Simulation summary

At the r²SCAN level, tetragonal Al4 Ce1 Cu4 Ga4 (I4/mmm, #139) shows a modulus of elasticity in shear of 59 GPa and an elastic modulus (E) of 150 GPa.